Calculated properties

Gd2Rh11H7 (P4/mmm) | DFT-r2SCAN | maximum local moment m_max: 7.02 μB | saturation magnetic polarisation Js: 0.00 T | magnitude of the spin polarisation of the Fermi-level density of states: 0.0 % | ferromagnetic stabilization energy relative to the lowest competing magnetic order: -1 meV per magnetic atom
Co1 Ni3 Sb4 Y4 (P-43m, no. 215) | DFT-PBEsol (remark: the magnetic order is undecided) | maximum local moment m_max: 0.22 μB | saturation magnetic polarisation Js: 0.01 T | magnitude of the spin polarisation of the Fermi-level density of states: 35 % | ferromagnetic stabilization energy relative to the lowest competing magnetic order: 1 meV per magnetic atom
KCu3O4 (P4/mmm) | r2SCANh | maximum local moment m_max: 0.65 μB | saturation magnetic polarisation Js: 0.00 T
sodium ferrate(V) (Na3FeO4) (C2/m, no. 12) | r2SCAN+U (remark: the magnetic order is undecided) | maximum local moment m_max: 2.84 μB | saturation magnetic polarisation Js: 0.45 T | magnitude of the spin polarisation of the Fermi-level density of states: 40 % | ferromagnetic stabilization energy relative to the lowest competing magnetic order: -0.3 meV per magnetic atom
Cr2S2IBr (Pmm2) | r2SCAN+rVV10 | maximum local moment m_max: 2.81 μB | saturation magnetic polarisation Js: 0.49 T | ferromagnetic stabilization energy relative to the lowest competing magnetic order: 0.0 meV per magnetic atom
BiU2N2 (I4/mmm) | DFT-PBE | maximum local moment m_max: 1.24 μB | saturation magnetic polarisation Js: 0.37 T | magnitude of the spin polarisation of the Fermi-level density of states: 91 % | ferromagnetic stabilization energy relative to the lowest competing magnetic order: 18 meV per magnetic atom
Mn2MoO5 (I41/amd) | r2SCAN+U | maximum local moment m_max: 4.22 μB | saturation magnetic polarisation Js: 0.00 T | ferromagnetic stabilization energy relative to the lowest competing magnetic order: -35.6 meV per magnetic atom
Cd2 Pd2 U1 (I4/mmm, no. 139) | DFT-r2SCAN | maximum local moment m_max: 2.20 μB | saturation magnetic polarisation Js: 0.00 T | magnitude of the spin polarisation of the Fermi-level density of states: 0.0 % | ferromagnetic stabilization energy relative to the lowest competing magnetic order: -43 meV per magnetic atom
Cl1 O4 Sb2 Yb1 (P4/mmm, no. 123) | DFT-r2SCAN | maximum local moment m_max: 0.91 μB | saturation magnetic polarisation Js: 0.00 T | ferromagnetic stabilization energy relative to the lowest competing magnetic order: -3 meV per magnetic atom
Na3 O7 Os2 (I4/mmm, no. 139) | DFT-r2SCAN | maximum local moment m_max: 0.72 μB | saturation magnetic polarisation Js: 0.00 T | magnitude of the spin polarisation of the Fermi-level density of states: 0.0 % | ferromagnetic stabilization energy relative to the lowest competing magnetic order: -117 meV per magnetic atom
Ti2V7O11 (P1) | r2SCAN+U | maximum local moment m_max: 2.14 μB | saturation magnetic polarisation Js: 0.17 T | ferromagnetic stabilization energy relative to the lowest competing magnetic order: -263 meV per magnetic atom
Dy1 Ni1 O3 (P21/c, no. 14) | r2SCAN+U (remark: 4f moments left out) | maximum local moment m_max: 1.47 μB | saturation magnetic polarisation Js: 0.22 T | ferromagnetic stabilization energy relative to the lowest competing magnetic order: 29 meV per magnetic atom